DFT results

Hf4Te7S (P3m1); HISS (remark: doubtful: it includes the strain energy of another functional's geometry); mixing energy relative to HfS$_{2}$ and HfTe$_{2}$ in the P-3m1 structure 8.325 meV/atom